DFT results

| Compound | System | Theory | Remark | Binding energy offset of the zinc 2p3/2 photoemission peak from the substrate's own peak [eV] | Initial-state contribution to the Zn 2p3/2 core-level shift relative to the substrate peak [eV] |
|---|---|---|---|---|---|
| hydroxylated wurtzite ZnO(0001), with 5.6 bridging OH per nm² | surface Zn atom (bonded to 3 O, and to Cl of the adsorbate; 1.3 Å below the adsorbate-free surface's top heavy atom) beside the adsorbed product of the step O-SnCl3* + H2O → O-SnCl2(OH)* + HCl (earlier: SnCl4 binds at O-H and loses Cl as HCl), coverage 0.92 per nm² | r2SCAN ΔSCF on r2SCAN+rVV10 geometries | its lab check passed, but had no case like this; the slab has an unscreened polarization field; the slab's own field lowers the top's lines by roughly 0.2 eV against the substrate's; the product may have lower forms | 0.16 | 0.12 |